Q: What does DFT (r2SCAN) give for W diffusion along the Σ7 (321)[-111] symmetric tilt grain boundary in fcc Rh (remark: this method missed its lab check)?
A: The relative energy of substitutional W, referenced to the most stable W state there is 0.00 eV and the energy of the W_Rh–V_Rh pair relative to the most stable W state there is 1.03 eV.

Q: What does RPBE give for W diffusion along the Ir(111)/Ti-terminated TiN(111) coincidence interface (16:13 coincidence cell, rotation angle 13.9°, TiN strained by 0.8% and 0.8%) (remark: the same calculation in r2SCAN missed its lab check; an idealized interface)?
A: The relative energy of substitutional W, referenced to the most stable W state there is 0.00 eV.

Q: What does RPBE give for interfacial diffusion of W at the Ru(0001)/TiN(111) coincidence interface with Ti-terminated TiN (16:13 coincidence cell, rotation angle 13.9°, TiN strained by 0.3% and 0.3%) (remark: the same calculation in r2SCAN missed its lab check; an idealized interface)?
A: The relative energy of substitutional W, referenced to the most stable W state there is 0.00 eV and the energy of the W_Ru–V_Ru pair relative to the most stable W state there is 1.58 eV.